DFT results

With transition-state theory on rev-vdW-DF2//r²SCAN+rVV10, we obtain for the reaction O-H* + CrO2Cl2 → O-CrO2Cl* + HCl (first ligand exchange) on low-cristobalite SiO2(101) with 4.9 single silanol groups per square nanometre (1.63 nm² cell) (remark: r2SCAN+rVV10 missed its lab check on barriers) a log10 of the rate constant in s⁻¹ from the adsorbed state at 300 °C of 5.9 and a log10 of the rate constant in s⁻¹ from the adsorbed state at 400 °C of 6.7.